compound, system, method, remark, result
AlH(N(CH3)2)2 adsorbed on the (111) surface of Al3Sc terminated by both Al and Sc, -, RPBE//rev-vdW-DF2, the same calculation in rev-vdW-DF2 missed its lab check on binding energies, free energy of adsorption with harmonic vibrational contributions at 200 °C and 10 Pa 0.50 eV; free energy of adsorption with harmonic vibrational contributions at 300 °C and 10 Pa 0.78 eV; free energy of adsorption with harmonic vibrational contributions at 400 °C and 10 Pa 1.07 eV
ferroelectric LiTaO3, Na(Li), r²SCAN with HSE06 band edges, the carriers may be the host's own; a charge may not be stable; the host's gap is unsure; the carriers probably lie mostly on the host's atoms, ε(4+/3+) − Ev 0.45 eV; Ec − ε(4+/3+) 4.99 eV